SiMe3(NHSiMe3) adsorbed on bare Ir(111) (coverage 0.98 per nm², reacted: split into Si2C4H13N (on Ir) and 2 × CH3 (on Ir), 2 Si-C bonds opened) was studied in rev-vdW-DF2 (remark: the same calculation in r2SCAN+rVV10 missed its lab check; other products may be lower), where its reactive adsorption energy from the gas (negative if exothermic) equals -1.10 eV.
Within r²SCAN+rVV10, GaEt3 adsorbed on Si(100)-(2×1), with one F on each dimer atom (coverage 0.85 per nm², reacted: split into GaC4H10F (with F from the surface, unbound) and C2H5 (on Si), 1 Ga-C bond opened) (remark: not checked against measurements; other products may be lower) is found to have a reactive adsorption energy from the gas (negative if exothermic) of -1.68 eV.
Within rev-vdW-DF2, Si2Cl6 on clean C54-TiSi2(001) (coverage 0.64 per nm², reacted: split into Si2Cl2 (on Si and Ti), 3 × Cl (on Ti) and Cl (on Si and Ti), 4 Si-Cl bonds opened) (remark: not checked against measurements; the thin slab distorts; the surface is metastable, as it has a lower form; other products may be lower) is found to have a reactive adsorption energy from the gas (negative if exothermic) of -4.82 eV.
H2S on bare tetragonal rutile GeO2(110) (coverage 0.93 per nm², reacted: split into SH (on Ge) and H (on O), 1 S-H bond opened) was studied in ωB97M-V//r²SCAN+rVV10 (remark: not checked against measurements; depends on the slab's thickness), where its reactive adsorption energy from the gas (negative if exothermic) equals -1.56 eV.
SiCl2 on α-cristobalite SiO2(101) with 4.9 single silanols per nm² (coverage 0.61 per nm², reacted: SiOHCl2 (with OH from the surface, on Si)) was studied in RPBE-D3//r²SCAN+rVV10 (remark: the same calculation in r2SCAN+rVV10 missed its lab check; other products may be lower), where its reactive adsorption energy from the gas (negative if exothermic) equals -1.58 eV.
Within r²SCAN+rVV10, hexafluorobutadiene adsorbed on bare cubic TaN(100), distorted (coverage 0.65 per nm², reacted: split into C4F2 (on N and Ta) and 4 × F (on Ta), 4 C-F bonds opened) (remark: this method missed its lab check; the thin slab distorts; the surface is metastable, as it has a lower form; other products may be lower) is found to have a reactive adsorption energy from the gas (negative if exothermic) of -9.82 eV.
AlHMe2 adsorbed on bare CoSi2(111), ending in a Si-Co-Si trilayer (coverage 0.91 per nm², reacted: split into AlCH3 (on Co and Si), H (on Co and Si) and CH3 (on Si), 1 Al-H and 1 Al-C bonds opened) was studied in r²SCAN+rVV10 (remark: not checked against measurements; counts from the monomer, though the vapour can be largely dimers; other products may be lower), where its reactive adsorption energy from the gas (negative if exothermic) equals -3.64 eV.
SiMeCl3 adsorbed on bare RuAl(110) (coverage 1.00 per nm², reacted: split into SiCH3 (on Al and Ru) and 3 × Cl (on Al and Ru), 3 Si-Cl bonds opened) was studied in vdW-DF2 (remark: the same calculation in r2SCAN+rVV10 missed its lab check; other products may be lower), where its reactive adsorption energy from the gas (negative if exothermic) equals -1.95 eV.